- film of Cu(111) on Pt2Si(112) (ThH2 structure): r²SCAN+rVV10 work of separation 3.08 J/m², work of adhesion (at most twice the metal's surface energy) 3.08 J/m², contact angle 48 degrees, spacing 2.09 Å
- hexagonal MgB2(10-11) on top of tetragonal MgF2(100): r²SCAN+rVV10 (remark: this method failed a lab check: work of separation) work of separation 0.46 J/m²
- Ba(110) on ReB2(10−10) (rhenium diboride structure): r²SCAN+rVV10 work of separation 2.42 J/m², work of adhesion (at most twice the metal's surface energy) 0.80 J/m², contact angle 0 degrees, spacing 2.49 Å
- Rh(001) on MoN(10−10) (δ-MoN structure): r²SCAN+rVV10 work of separation 3.86 J/m², work of adhesion (at most twice the metal's surface energy) 3.86 J/m², contact angle 75 degrees, spacing 1.63 Å
- hexagonal Ti2AlN(0001) on top of orthorhombic BaCO3(100): r²SCAN+rVV10 (remark: this method failed a lab check: work of separation) work of separation 1.55 J/m²
- R3m MoS2(0001) on P21/c As2S3(010): r²SCAN+rVV10 work of separation 0.28 J/m², shortest distance across 3.16 Å, interface dipole 0.04 eV
- tetragonal In(110) on top of orthorhombic Ni2Ge(100): r²SCAN+rVV10 work of separation 2.05 J/m², shortest distance across 2.59 Å, contact potential -0.82 eV
- orthorhombic Cu3PSe4(010) on top of hexagonal ZnS(10-10) [4H polytype]: r²SCAN+rVV10 work of separation 0.56 J/m², shortest distance across 2.26 Å, interface dipole -0.21 eV
- Cmc21 Ag2GeS3(100) on Cmcm CaSO4(100): r²SCAN+rVV10 work of separation 0.26 J/m², shortest distance across 2.74 Å, interface dipole 0.09 eV
- tetragonal TiAl(001) on top of cubic Lu2O3(100): r²SCAN+rVV10 (remark: this method failed a lab check: work of separation) work of separation 1.99 J/m²
- film of Al3Sc(111) on CaF2(110) (fluorite structure): r²SCAN+rVV10 (remark: this method failed a lab check: a work of adhesion's change between two substrates) work of separation 0.57 J/m², work of adhesion (at most twice the metal's surface energy) 0.57 J/m², contact angle 128 degrees
- R3c BaB2O4(11-20) on Fm-3m PbSe(111): r²SCAN+rVV10 work of separation 0.79 J/m², shortest distance across 2.45 Å, interface dipole -0.88 eV
- R-3m LiPb(11-20) on R3m GeTe(11-20): r²SCAN+rVV10 (remark: this method failed a lab check: work of separation) work of separation 0.72 J/m²
- P4/mmm BaNb7O9(001) on Pnnm RuAs2(101): r²SCAN+rVV10 (remark: this method failed a lab check: work of separation) work of separation 1.20 J/m²
- cubic LaRh2(110) on top of monoclinic Zn2V2O7(021): r²SCAN+rVV10 (remark: this method failed a lab check: work of separation) work of separation 1.95 J/m²
- tetragonal MnIr(101) on top of cubic LaRu2(111): r²SCAN+rVV10 work of separation 3.20 J/m², shortest distance across 2.61 Å, contact potential 2.13 eV
- tetragonal NbIr(101) on top of cubic VN(100): r²SCAN+rVV10 work of separation 3.40 J/m², shortest distance across 2.06 Å, contact potential 0.57 eV
- orthorhombic Cu2MgSiSe4(110) on top of orthorhombic AlInN2(010) [wurtzite (10-10)]: r²SCAN+rVV10 work of separation 0.86 J/m², shortest distance across 1.87 Å, interface dipole 0.14 eV
- TaN(10-10) (P-6m2) on top of tetragonal NbPd3(001): r²SCAN+rVV10 work of separation 3.25 J/m², shortest distance across 2.05 Å, contact potential 0.70 eV
- cubic SrTiO3(100) on top of tetragonal BaSrTi2O6(110) [perovskite (100)]: r²SCAN+rVV10 work of separation 2.92 J/m², shortest distance across 1.93 Å, interface dipole -2.72 eV
- film of Ba(110) on Y-terminated YB2(0001) (aluminium diboride structure): r²SCAN+rVV10 work of separation 1.22 J/m², work of adhesion (at most twice the metal's surface energy) 0.80 J/m², contact angle 0 degrees, spacing 3.59 Å
- film of Sb(0001) on Al2O3(0001) (corundum structure): r²SCAN+rVV10 (remark: this method failed a lab check: a work of adhesion's change between two substrates) work of separation 0.43 J/m², work of adhesion (at most twice the metal's surface energy) 0.43 J/m²
- tetragonal Hf5Te4(110) on top of hexagonal LiNbO2(0001): r²SCAN+rVV10 (remark: this method failed a lab check: work of separation) work of separation 0.54 J/m²
- cubic Pd(111) on top of tetragonal In(110): r²SCAN+rVV10 work of separation 3.15 J/m², shortest distance across 2.58 Å, contact potential 1.18 eV
- rhombohedral KNdS2(10-14) on top of orthorhombic ZrO2(110): r²SCAN+rVV10 work of separation 0.94 J/m², shortest distance across 2.25 Å, interface dipole 0.41 eV
- tetragonal V3B2(100) on top of rhombohedral InGaZnO4(11-20): r²SCAN+rVV10 (remark: this method failed a lab check: work of separation) work of separation 3.41 J/m²
- hexagonal NbB2(10-11) on top of hexagonal Cd(0001): r²SCAN+rVV10 work of separation 1.41 J/m², shortest distance across 2.50 Å, contact potential 0.48 eV
- cubic Co(111) on top of trigonal Ni2In3(0001): r²SCAN+rVV10 work of separation 2.59 J/m², shortest distance across 2.59 Å, contact potential 0.75 eV
- orthorhombic V2MoO8(010) on top of tetragonal In2S3(001): r²SCAN+rVV10 work of separation 0.35 J/m², shortest distance across 2.41 Å, interface dipole 0.29 eV
- TiSi2(111) (Fddd) on top of cubic TiC(100): r²SCAN+rVV10 work of separation 2.07 J/m², shortest distance across 1.81 Å, contact potential -0.06 eV
- tetragonal BaO2(110) on top of monoclinic ScAl3N4(010) [wurtzite (11-20)]: r²SCAN+rVV10 work of separation 1.10 J/m², shortest distance across 1.84 Å, interface dipole -2.20 eV
- film of Pt(111) on BaO(110) (rock salt structure): r²SCAN+rVV10 (remark: this method failed a lab check: a work of adhesion's change between two substrates) work of separation 1.45 J/m², work of adhesion (at most twice the metal's surface energy) 1.45 J/m², contact angle 108 degrees